DFT results

| compound | symmetry | system | method | DOS within ~0.4 eV of E_F [states/eV per atom] |
|---|---|---|---|---|
| ordered Nb2Co3Si0.5Ge0.5 | P-6m2 | (2+2) SL | DFT (PBEsol) | 1.149 |
| HfNbCSe | P-6m2 | - | r2SCAN+rVV10 | 0.336 |
| Pd3Cd | P63/mmc | - | HSE03 | 0.645 |
| RhAuIn4 | P4/mmm | - | r2SCAN+SOC | 0.407 |